DFT results

Task: estimate the r²SCAN result for hydrogen interstitial near the heterointerface of an amorphous HfO2 film on amorphous SiO2 (site in a-SiO2 at 2.3 Å from interface no. 2, bound to 1 O in the +1 state and to 1 Si in the -1 state) (remark: one site in one model; not converged with the cell's size; its depth differs with its charge; the same calculation in HSE06 missed its lab check).
Answer: transition level above valence band of amorphous HfO2 (+1/-1) 2.86 eV